| Compound | Space group | Case | Theory | Remark | Interaction energy of the pair (negative for attraction) [eV] |
|---|---|---|---|---|---|
| Ga7AlSiAs7 | P1 | far pair | r²SCAN | doubtful: the cells may differ in a second way, such as a distortion that only some of them made, so their differences needn't come from the stated change | 0.168 |
| Sc4Sn2S7N | Immm, #71 | far configuration | LDA | doubtful | 0.370 |
| TaTi9Rh6 | Cmmm, #65 | closely spaced dopants | PET-OMAD-S (machine-learned potential) | - | -0.034 |
| Sn2Pb19S15Se6 | Cm | far pair | CHGNet 0.3.0 (machine-learned potential) | - | 0.009 |